Calculated properties

1. Cs$_{3}$Pb$_{2}$Cl$_{4}$F$_{3}$ (Imm2): r2SCAN+rVV10 3p-projected electron count per Cl site in the occupied bands 5.6, normalized first moment of the occupied Cl 3p projected density of states about the VBM -2.14 eV, 2p-projected electron count per F site in the occupied bands 5.7, normalized first moment of the occupied F 2p projected density of states about the VBM -3.34 eV
2. Dy$_{2}$O$_{3}$ (Ia$\bar{3}$): r²SCAN 5d-projected electron count per Dy site in the occupied bands 1.2, normalized first moment of the occupied Dy 5d projected density of states about the VBM -1.96 eV, 2p-projected electron count per O site in the occupied bands 4.9, normalized first moment of the occupied O 2p projected density of states about the VBM -1.37 eV